Computed values

Within rev-vdW-DF2, Zr adatom on a free-standing 1H-NbS2 monolayer with a V_S2 column vacancy (top and bottom S of the same column missing) (at the transition state for passing through) is found to have a structural deformation energy of the sheet of 2.60 eV.
The As_Ti defect in rhombohedral barium titanate was studied in r²SCAN, where its Bader charge of the As atom in charge state +1 equals 2.75 e and its Bader charge of the As atom in charge state -1 equals 1.81 e.
the reaction CH3CHCH* → CH3CCH* + H* on Co/Si-terminated CoSi(100) was studied in rev-vdW-DF2 (remark: not checked against measurements), where its ΔrE for separately adsorbed species equals 0.79 eV.
Within r2SCAN+rVV10, the rutile polymorph of TiO2 ((110) film strained 25% of the way to the lattice of IrO2, space group P42/mnm, the ideal rutile cell's axes a ≤ b) (remark: not checked against measurements; its symmetry isn't settled; one mode may be slightly unstable) is found to have a unit cell parameter a of 4.556 Å, a unit-cell edge length b of 4.556 Å, a c lattice parameter of 3.003 Å and a formula-unit volume of 31.17 Å^3.
Ge-Si bond breaking by H2O in the water-solvated Ge(SiH3)2(OH)-SiH3 cluster model of SiGe (3 further explicit waters, in pure water, direct path with no adduct) was studied in r2SCAN-D4/SMD//B3LYP-D4 (remark: this method missed its lab check), where its G_rel of the reactant complex (RC) at 25 °C, with the infinitely separated reactants set to zero equals 8.9 kJ mol⁻¹, its Gibbs energy at 25 °C of the activated complex (forming Ge···O, breaking Ge···Si, transfer of H) minus that of the isolated reactants equals 158.4 kJ mol⁻¹ and its ΔG of the product complex vs. separated reactants (25 °C) equals 7.0 kJ mol⁻¹.
Within LAK on r2SCAN geometries, an O atom (bonded to 2 In and 2 Zn; 2.77 Å from the defect) at an O vacancy (charge 0; the missing O was bonded to 2 In and 1 Ga; nearest metals Ga at 1.4 Å, In at 1.8 Å, In at 2.3 Å, Zn at 2.7 Å and Zn at 3.4 Å) in amorphous mixed oxide of indium, gallium and zinc in the atomic proportions 4:2:3 (remark: such values missed their lab check; a learned potential made the glass) is found to have a nuclear quadrupole coupling constant C_Q of ¹⁷O of 2.03 MHz.
The reaction Ru(dmbd)(CO)3 → Ru(dmbd)(CO)2* + CO (neutral ligand's displacement; dmbd = 2,3-dimethylbutadiene) on hydroxylated alpha-Al2O3 (0001) surface with 15.3 bridging OH groups per square nanometre (1.37 nm² cell) was studied in RPBE//r2SCAN+rVV10 (remark: not checked against measurements), where its activation barrier from the adsorbed state equals 1.81 eV, its relative energy of the transition state (zero = separated reactants) equals 2.09 eV, its backward barrier from the adsorbed products equals 0.26 eV and its overall reaction barrier, maximum energy rise from any state to a subsequent state, including product desorption equals 2.09 eV.
Within optB88-vdW//rev-vdW-DF2, chlorine-assisted abstraction BH3* + Cl* → BH2* + HCl* on Rh(111) precovered with 6.0 Cl per nm² (1.01 nm² cell) (remark: the same calculation in rev-vdW-DF2 missed its lab check on clean surfaces' barriers; the barrier may be too high, as the path starts above the reactants' lowest state; the layer rearranges into a higher form than its reference, and a lower one may exist; only an estimate, as no saddle converged) is found to have an energy barrier measured from the isolated adsorbed reactants of 1.17 eV and a reverse activation energy relative to the separately adsorbed products of 0.86 eV.
Within r2SCAN+rVV10, the etch step (*Ge)2(*GeF)GeF + HF(g) → (*Ge)(*GeF)GeF2 + *GeH (HF breaking the Ge-Ge back bond) on F-terminated Ge(100)-(2×1) (one F per dimer atom) (1.28 nm² cell) is found to have a length of the new germanium–fluorine bond in the reaction product of 1.73 Å and a length of the new germanium–hydrogen bond in the reaction product of 1.53 Å.
An O atom (bonded to 1 In and 2 Ga; 3.86 Å from the defect) at an O vacancy (charge +2; the missing O was bonded to 1 In and 2 Ga; nearest metals Ga at 2.1 Å, In at 2.2 Å, Ga at 2.4 Å, Zn at 3.0 Å and Ga at 3.0 Å) in amorphous InGaZnO4 (cooled at 270 K/ps) was studied in r²SCAN (remark: such values missed their lab check; a learned potential made the glass; includes a lasting rearrangement of the glass), where its nuclear quadrupole coupling constant C_Q of ¹⁷O equals 4.80 MHz and its ηQ equals 0.29.
Within HSE06 ΔSCF, an O atom (bonded to 4 Al at 1.80 to 2.13 Å; 2.4 Å into the amorphous Al2O3 from the interface) in a stack of amorphous Al2O3 on amorphous SiO2 (remark: atoms' shifts narrowly missed their lab check; one small model of the interface) is found to have an O 1s binding energy shift relative to the average inside the amorphous Al2O3 of -0.01 eV.
SiH2CH2CHCH2* on Si-terminated IrSi(011) (setting with b < a < c) was studied in rev-vdW-DF2, where its closest C(ads)–Ir(surf) contact equals 2.19 Å, its closest C(ads)–Si(surf) contact equals 1.90 Å, its closest Si(ads)–Ir(surf) contact equals 2.36 Å, its closest H(ads)–Ir(surf) contact equals 1.73 Å, its adsorbate C–C bond length equals 1.53 Å and its length of the C–Si bond in the adsorbed state equals 1.90 Å.
Within r²SCAN, Ti lattice diffusion in bcc W (remark: this method missed its lab check) is found to have an energy difference between substitutional Ti and the most stable state of Ti there of 0.00 eV and an energy of the Ti–vacancy complex on W sites above the most stable Ti configuration there of 3.60 eV.
Within HSE, Cr_i migration in silicon (path: the lowest for long-range travel, charge +1) (remark: the same calculation in r2SCAN missed its lab check) is found to have a volume of migration, defined as +∂Em/∂p of 5.5 Å^3, a biaxial strain sensitivity of the activation energy for migration, (001) plane, tension positive of -42 meV/%, a (∂Em/∂ε)_min over orientations, uniaxial stress along [110], tension positive of -37 meV/% and a largest (most positive) strain coefficient of the migration energy among orientations, under uniaxial tension along [110] of -2 meV/%.
Within r2SCAN+rVV10//rev-vdW-DF2, the reaction chd* → cyclo[CH2CHCHCHCHCH]* + H* on Al-terminated RuAl(100) (chd: 1,3-cyclohexadiene) (remark: not checked against measurements) is found to have a ΔrE for separately adsorbed species of 0.38 eV.
The reaction [C7H17NO2Si]H* + MoO2Cl2 → [C7H17NO2Si]MoO2Cl* + HCl at a full inhibitor layer of (3-aminopropyl)triethoxysilane (bound by APTES + H* → SiC7H18NO2* + C2H6O; 1.4 per nm²), less one molecule per cell, on OH-terminated amorphous SiO2 (4.1 OH nm⁻²) (1.45 nm² cell) was studied in rev-vdW-DF2//r2SCAN+rVV10 (remark: not checked against measurements; one patch of a glass that a learned potential made; the slab has a lower form), where its ΔETS (vs. separated reactants) equals 0.29 eV, its Ea from the adsorbed state equals 1.22 eV, its reaction energy to the adsorbed products, relative to the separated reactants equals 0.14 eV and its reaction energy between isolated reactants and isolated products equals 0.41 eV.
the conversion of aqueous [Hg(H2O)6]²⁺ to [Hg(C6H5N3)(OH)(H2O)2]⁺ with uptake of one C6H4N3⁻ and loss of 3 H2O (ligand, in any protonation state: benzotriazole) was studied in ωB97M-V/C-PCM//B3LYP-D4 with no outer waters (remark: the same calculation in ωB97M-V/SMD missed its lab check), where its log10 of the complex formation constant at 25 °C equals 18.7.
an S vacancy with added 2 F near the interface of amorphous SiO2 on monolayer MoS2 (1.5 Å into the monolayer MoS2 from interface 1) was studied in HSE06+D3(BJ) (remark: one site in one model; a metastable level; this method missed its lab check), where its thermodynamic charge transition level ε(+2/+1) relative to the valence band maximum of monolayer MoS2 equals 0.27 eV.
An O atom (of a hydroxyl; neighbours Ga at 2.03 Å (which has 6 O), In at 2.29 Å (6 O), In at 2.32 Å (4 O); H at 0.966 Å; 0.97 Å from the defect) at interstitial H (charge -1; as a hydroxyl; nearest metals In at 2.6 Å, Ga at 2.6 Å, In at 2.8 Å, In at 2.8 Å and In at 3.1 Å) in amorphous In-Ga-O with In:Ga = 3:1 was studied in r²SCAN (remark: such values missed their lab check; a learned potential made the glass; it may ionize in a larger cell; metals trap two of the electrons, and in HSE06 such forms are almost never as stable as charge +1; includes a lasting rearrangement of the glass), where its nuclear quadrupole coupling constant C_Q of ¹⁷O equals -6.86 MHz and its ηQ equals 0.22.
Within DD-PBE0 on HSE06 geometries, the Al_In defect in bixbyite indium oxide in Ia-3 (charge +1, spin 1/2, on the In site with 6 O at a mean 2.19 Å, about C2 symmetry, nucleus: Al with 6 O at 1.93 to 2.00 Å, part of the defect, 1.93 Å from the atom with the most spin) (remark: the sign means little, as η is near 1) is found to have a quadrupole coupling constant CQ(²⁷Al) of 2.36 MHz.
The Sr_Si defect in zinc-blende GeSi (with the pure elements as reservoirs) was studied in r2SCAN with HSE06 band edges (remark: not converged with the cell's size; not checked against measurements), where its E_form (EF at midgap) equals 2.54 eV and its favoured charge state with the Fermi energy at the middle of the band gap equals 0.00 e.
A Hf atom (bonded to 4 I, and to N of the surface) of intact adsorbed HfI4 on bare, unpassivated (100) TiN (coverage 0.86 per nm²) was studied in r2SCAN ΔSCF on r2SCAN+rVV10 geometries (remark: not checked against measurements; less sure for a transition metal in a compound), where its Hf 4f7/2 CLS relative to Hf coordinated to 4 I in an isolated HfI4 molecule, with the pre-adsorption surface work function added equals -4.86 eV, its Hf 4f7/2 binding-energy shift excluding final-state relaxation, with the pre-adsorption surface work function added (reference: Hf bonded to 4 I in gas-phase HfI4) equals -2.25 eV and its relaxation contribution to the Hf 4f7/2 chemical shift relative to Hf bonded to 4 I in the free HfI4 molecule, after addition of the adsorbate-free substrate's work function equals -2.61 eV.
A substrate-free layer, 0.68 nm thick, parallel to the (110) plane of iridium in Fm-3m (5 atomic layers, with 9.5 Cl atoms/nm² adsorbed in an ordered layer on the top face) was studied in PBEsol on rescaled r2SCAN geometries (remark: not checked against measurements; the adsorbed atoms are so close that they probably repel and overlap), where its E_ads per Cl atom (vs. ½ Cl2, negative = exothermic, ZPE excluded) equals -1.65 eV.
rock-salt Al0.67Sc0.33N doped with 25 at.% Ga (cation basis) (stress-free, one quasi-random Al20Sc16Ga12N48 cell) was studied in HSE06 on r2SCAN+rVV10 geometries (remark: this method missed its lab check), where its calculated band gap (counting any defect levels) equals 2.78 eV.
An O atom (neighbours Zn at 1.93 Å (which has 4 O), Zn at 1.96 Å (2 O), Zn at 1.97 Å (5 O), In at 2.12 Å (5 O); 3.06 Å from the defect) at an O vacancy (charge 0; the missing O was bonded to 1 In and 3 Zn; nearest metals Zn at 1.4 Å, Zn at 1.8 Å, Zn at 1.9 Å, In at 2.3 Å and Zn at 3.0 Å) in amorphous In-Zn-O with In:Zn = 1:1 (1 eV broadening, energy scale calibrated to ZnO's measured peak) was studied in r2SCAN with a full core hole (remark: such values missed their lab check; a learned potential made the glass), where its O K-edge XANES onset energy at σ = 0.25 Mb equals 532.25 eV, its E_centroid (O K-edge XAS, 528–548 eV) equals 538.79 eV, its O K-edge XAS peak position (1st of 3 peaks) equals 534.3 eV, its O K-edge photoabsorption peak location (no. 2 of 3) equals 536.3 eV and its photon energy at the 3rd of 3 O K-edge absorption maxima equals 545.2 eV.
the aqueous cleavage of the Si-O bond of Si(OH)3-OAl(OH)3⁻ (a cluster model of a silicate of Al) by H3PO4 (3 further explicit waters, etchant at 1 mol/L, associative path) was studied in ωB97M-V/SMD//B3LYP-D4 (remark: this method missed its lab check; the change with temperature is unreliable; the metal has fewer neighbors than in many solids, so may react far more easily than its film; the metal may hold too few waters; forms with a further bridge, which can be much lower, were left out), where its Gibbs energy of activation at 80 °C taken as the largest increase from the reactants or any preceding minimum equals 72.0 kJ mol⁻¹, its log₁₀(k_TST/s⁻¹) per bond (80 °C, [etchant] = 1 M) equals 2.2, its Gibbs energy of activation at 160 °C taken as the largest increase from the reactants or any preceding minimum equals 87.3 kJ mol⁻¹ and its log₁₀(k_TST/s⁻¹) per bond (160 °C, [etchant] = 1 M) equals 2.4.
Within CCSD(T)//ωB97X-D3(BJ), dissociative electron attachment to gas-phase B(SiCl3)Cl2 forming SiCl3⁻ and BCl2 (remark: not checked against measurements) is found to have a thermochemical onset at 0 K of 0.86 eV.
the gas-phase reaction GaH2(NMe2) → GaH + HNMe2 was studied in transition-state theory on CCSD(T)//PBE0-D3(BJ) (remark: not checked against measurements), where its log10 of the high-pressure-limit unimolecular rate constant k∞ in s⁻¹ at 200 °C equals -13.0, its log10 of the high-pressure-limit unimolecular rate constant k∞ in s⁻¹ at 300 °C equals -8.3 and its log10 of the high-pressure-limit unimolecular rate constant k∞ in s⁻¹ at 400 °C equals -5.0.
Cr on Hf's site in monoclinic HfO2 in P21/c was studied in r2SCAN with HSE06 band edges (remark: less sure for a partly filled d or f shell; the host's gap may be too narrow; this method missed its lab check), where its double acceptor level (-2/-1) above Ev equals 4.68 eV and its double acceptor level (-2/-1) below Ec equals 1.01 eV.
gaseous BH2OC(CF3)(CHC(CF3)(O)) (10 Pa in 100 Pa of N2) was studied in unimolecular rate theory on r2SCAN-D4//PBE0-D3(BJ) (remark: the same calculation in ωB97M-V missed its lab check on main-group rates; faster routes may be missing), where its log k upper limit (base 10, k in s⁻¹) for total one-step unimolecular decomposition at 100 °C equals -8.9, its log k upper limit (base 10, k in s⁻¹) for total one-step unimolecular decomposition at 200 °C equals -3.6, its log k upper limit (base 10, k in s⁻¹) for total one-step unimolecular decomposition at 300 °C equals -0.1, its log k upper limit (base 10, k in s⁻¹) for total one-step unimolecular decomposition at 400 °C equals 2.3 and its temperature where the upper bound to the summed rate of one-step unimolecular decomposition pathways equals 0.01 s⁻¹ equals 240 °C.
Ir on Al's site in Al in Fm-3m was studied in r²SCAN, where its ΔV_rel, 216-site supercell equals -7.9 Å^3 and its d_min(defect–Al) equals 2.76 Å.
interstitial O in a stack of amorphous HfO2 between Ru(0001) electrodes (1.5 Å from the electrode's outer plane at interface 2, 10.5×10¹³ per cm²) was studied in GGA-PBEsol (remark: one site in one model), where its Bader electron transfer from the defect to the electrode equals -0.91 and its net atomic charge of O from Bader analysis equals -1.16 e.